Compound; Case; Theory; Remark; Lowest-energy removal cost among the sites examined, any ligands taken off the surface [eV]
initially bare Ag(111), after adsorbing 10.4 Br per nm²; removal of one surface atom as AgBr(g), 0.86 nm² cell; RPBE//r2SCAN+rVV10; "not checked against measurements; a rebuilt layer, which a real surface needn't reach; an upper bound"; 0.95
Cl-covered Au(111) at a coverage of 20.6 Cl atoms/nm², starting from the clean surface; removal of one surface atom as AuCl3(g), A = 0.87 nm² per surface cell; rev-vdW-DF2//r2SCAN+rVV10; "not checked against measurements; a lower structure may exist; a rebuilt layer, which a real surface needn't reach; an upper bound"; 1.49
(10-10) surface of AlN, capped with one F per top-layer Al and one H per top-layer N, after removal of 2.2 N per nm² with 3 F put in place of each; removal of one surface atom as AlF3(g), A = 0.93 nm² per surface cell; rev-vdW-DF2//r2SCAN+rVV10; "not checked against measurements; a rebuilt layer, which a real surface needn't reach; an upper bound"; 2.33
4H-SiC(000-1) with each top C singly capped by H, 6.1 H per nm² of which are replaced by F; removal of one surface atom as SiF(g), A = 0.98 nm² per surface cell; RPBE//r2SCAN+rVV10; "not checked against measurements; a rebuilt layer, which a real surface needn't reach; an upper bound; on the hexagonally stacked one of this polytype's two terraces"; 7.82